First-principles data

Q: What does HSE give for the point defect N_Si in diamond cubic Si (space group Fd-3m) (remark: this method missed its lab check)?
A: The transition level ε(+/0) measured from the VBM is 0.38 eV, the transition level ε(+/0) measured down from the CBM is 0.76 eV, the transition level ε(0/−) measured from the VBM is 0.92 eV and the transition level ε(0/−) measured down from the CBM is 0.22 eV.
When Si (Fd-3m) is measured, the defect level below the conduction band is 45 meV (for N, donor, 1s(A1) ground state) and the defect level below the conduction band is 0.045 eV (for N, donor, implanted nitrogen).

Task: estimate the rev-vdW-DF2 result for Hf adsorbed on free-standing monolayer 1T-HfSe2 (remark: such values missed their lab check).
Answer: transition level ε(2+/+) measured from the VBM 0.03 eV, transition level ε(2+/+) measured down from the CBM 0.54 eV, defect level ε(+2/+1) with respect to the vacuum level -5.66 eV, transition level ε(+/0) measured from the VBM 0.14 eV, transition level ε(+/0) measured down from the CBM 0.42 eV and defect level ε(+1/0) with respect to the vacuum level -5.55 eV